Simulation summary

According to PET-OMAD-S (machine-learned potential), HfSe2 (space group Pa-3) (at 2 GPa) (remark: doubtful: it includes the strain energy of another functional's geometry) has an enthalpy referenced to the octahedrally coordinated 1T polymorph of 280.9 meV per atom.